According to r²SCAN+rVV10, triclinic C14H13N3O4S2 [P-1, no. 2] has a distance to the next valence band of 0.03 eV. At the r²SCAN+rVV10 level, cubic Tl2SI6 [Fm-3m, no. 225] shows a distance to the next valence band of 0.00 eV. According to r²SCAN+rVV10, C22H18Br4O4 [C2/m] has a distance to the next valence band of 1.03 eV. At the DFT (r2SCAN) level, trigonal LiRhS2 [P-3m1, no. 164] shows a distance to the next valence band of 0.52 eV. At the DFT (r2SCAN) level, ruarsite (RuAsS) [P21/c] shows a distance to the next valence band of 0.00 eV. According to DFT (r2SCAN), FrAgH2 [Fd-3m] has a distance to the next valence band of 0.00 eV. At the DFT (r2SCAN) level, tetragonal Ti3Au4Sn4 [I-42m, no. 121] shows a distance to the next valence band of 0.22 eV. According to DFT (r2SCAN), triclinic Na2BiCuF8 [P-1, no. 2] has a distance to the next valence band of 1.56 eV. According to r²SCAN+rVV10, orthorhombic NbIBrCl2 [Immm, no. 71] has a distance to the next valence band of 0.21 eV. At the r²SCAN+rVV10 level, monoclinic Ge3TeSe2 [P21/m, no. 11] shows a distance to the next valence band of 0.36 eV. At the DFT (r2SCAN) level, monoclinic RbNaRuO3 [C2/c, no. 15] shows a distance to the next valence band of 0.36 eV. At the r²SCAN+rVV10 level, CsNa2TlI4 [P2/m] shows a distance to the next valence band of 0.37 eV.